According to SCAN+rVV10, Al2 As3 B1 in I-4m2, no. 119 (biaxially strained by -0.75% in the (001) plane) has a calculated band-gap energy of 1.07 eV.